{"compound": "Sn4Cd2Se3Te3", "space_group": "P2/m", "system": "at 4 GPa", "method": "GGA-PBEsol", "volume [Å³/atom]": 26}
{"compound": "GeS2 (germanium disulfide)", "space_group": "I-42d", "system": "+3% uniaxial strain along [110]", "experimental value": "unstrained GeS2 (amorphous): optical gap 3.2 eV (298 K, approximate)", "method": "GGA-PBE", "calculated band gap [eV]": 2.6}
{"compound": "intermetallic Ni2In3", "space_group": "P-3m1", "system": "on the lattice of Pd2In3", "method": "GGA-PBEsol", "mean distance to the nearest neighbour [Å]": 2.698, "mean distance from the Ni site to its 11 nearest neighbours [Å]": 2.846}
{"compound": "Bi6Te5Se", "space_group": "P3m1", "system": "-2% biaxial strain in the (0001) plane", "method": "GFN1-xTB (tight binding)", "volume [Å³/atom]": 30}
{"compound": "TiWGe2Si2", "space_group": "C2", "method": "SevenNet-l3i5 (machine-learned potential)", "shear modulus (Hill average) [GPa]": 73.91, "Young's modulus (Hill average) [GPa]": 193.6}
{"compound": "chromium gallium oxide (Cr3GaO)", "space_group": "Pm-3m", "system": "at 10 GPa", "method": "GGA-PBE", "volume [Å³/atom]": 11}
{"compound": "intermetallic Ni2AuSn", "space_group": "Fm-3m", "method": "GGA-PBEsol", "formation energy [eV/atom]": -0.2}
{"compound": "CsRbAgInBr6", "space_group": "F-43m", "method": "GGA-PBEsol", "formation energy [eV/atom]": -1.3}
{"compound": "intermetallic PtPb2", "space_group": "P31m", "method": "r2SCAN+D3(BJ)", "density [g/cm³]": 13.32, "mean distance to the nearest neighbour [Å]": 2.814, "lattice constant a [Å]": 6.584, "lattice constant c [Å]": 6.072, "mean distance from the Pb site to its 3 nearest neighbours [Å]": 2.828}
{"compound": "α-quartz SiO2", "space_group": "P3221", "system": "-0.5% biaxial strain in the (0001) plane", "method": "non-SCC DFTB (tight binding)", "energy relative to the unstrained cell [meV/atom]": 0.148, "mean in-plane stress, positive in tension [GPa]": -0.379}
{"compound": "Pb2HfSnO6", "space_group": "Pmm2", "system": "-2% biaxial strain in the (010) plane", "method": "GGA-PBEsol", "calculated smallest direct gap [eV]": 2.724}
{"compound": "Ti2N2ClBr", "space_group": "Pmm2", "system": "+1.5% biaxial strain in the (001) plane", "method": "MACE-MPA-0+D3(BJ) (machine-learned potential)", "energy relative to the unstrained cell [meV/atom]": 4.995, "mean in-plane stress, positive in tension [GPa]": 3.067}
{"compound": "intermetallic Ag3CuPd2Sn2", "space_group": "Amm2", "system": "on the lattice of Ag3CuNi2Sn2", "method": "r2SCAN meta-GGA", "remark": "doubtful", "density of states within about 0.2 eV of the Fermi level [states/eV per atom]": 0.303}
{"compound": "hafnium carbide (Hf8C5)", "space_group": "R-3m", "system": "+2% biaxial strain in the (0001) plane", "method": "GGA-PBEsol", "volume [Å³/atom]": 15}
{"compound": "rock-salt NbC", "space_group": "Fm-3m", "method": "DFT-LDA", "density of states within about 0.2 eV of the Fermi level [states/eV per atom]": 0.353, "mean Fermi velocity [10⁵ m/s]": 8.300}
{"compound": "Sm2CoZn4Sn", "space_group": "Cmcm", "method": "GGA-PBE", "formation energy [eV/atom]": -0.3}
{"compound": "Co2NCl", "space_group": "P3m1", "method": "MACE-MPA-0 (machine-learned potential)", "remark": "doubtful: it relaxed to a cell whose proportions differ from the given one's by over 8%", "volume [Å³/atom]": 14}
{"compound": "Nb3GeO8", "space_group": "P4/mmm", "method": "r2SCAN meta-GGA", "volume [Å³/atom]": 10}
{"compound": "epsilon-iron monosilicide", "system": "at 12 GPa", "method": "GGA-PBE", "lowest optical phonon at the zone centre (negative if imaginary) [cm⁻¹]": 219.9}
{"compound": "ordered Ga0.25Al0.75As", "space_group": "Amm2", "system": "+1.2% biaxial strain in the (100) plane", "method": "GGA-PBEsol", "volume [Å³/atom]": 23}
{"compound": "NbSe2 (niobium diselenide)", "system": "sheet", "method": "revPBE", "remark": "without LO-TO splitting", "highest zone-center phonon frequency [cm-1]": 280}
{"compound": "IrHf2NbO8", "space_group": "Cmm2", "system": "+2.4% uniaxial strain along [100]", "method": "PET-OMat-S (machine-learned potential)", "energy relative to the unstrained cell [meV/atom]": 7.933, "uniaxial stress, positive in tension [GPa]": 8.476}
{"compound": "intermetallic CoAl5", "space_group": "P2/m", "method": "GGA-PBE", "lattice constant a [Å]": 4.760, "lattice constant b [Å]": 2.838, "lattice constant c [Å]": 6.519, "density [g/cm³]": 3.655, "mean distance to the nearest neighbour [Å]": 2.614, "β of the conventional cell [°]": 90.85}
{"compound": "YGe2SbS5", "system": "sheet", "method": "r2SCAN meta-GGA", "mean distance to the nearest neighbour [Å]": 2.680, "height between the outermost atoms [Å]": 12.50, "lattice constant a [Å]": 3.911, "mean distance from the Y site to its 6 nearest neighbours [Å]": 2.752}